First-principles data

O-terminated TiN(111) with 1 ML O on the sites of the next N layer and H on 1/3 of the O atoms, reaction O-H* + WCl5 → O-WCl4* + HCl, 0.93 nm² surface unit cell, gas-phase pressure of 10 Pa
functional: transition-state theory on rev-vdW-DF2//r²SCAN+rVV10
remark: this method missed its lab check on sticking probabilities; a lower path may exist; other bonds change too
log10 of the backward rate constant (s⁻¹) at 250 °C: 9.9
log10 γ (γ = reaction probability per collision) at 250 °C: -3.9

chlorinated monoclinic HfO2(-111) slab with a terminal Cl density of 2.3 nm⁻² and a bridging Cl density of 6.9 nm⁻², reaction Cl* + RuO4 → RuO4Cl* (bound by one of its O in the place of that Cl), supercell area of 1.31 nm²
functional: HSE06-D3(BJ)//r²SCAN+rVV10
remark: r2SCAN+rVV10 missed its lab check on barriers; includes the strain of a crowded layer
activation energy E_a referenced to the adsorbed state: 1.29 eV
apparent activation energy relative to the separated reactants: 0.82 eV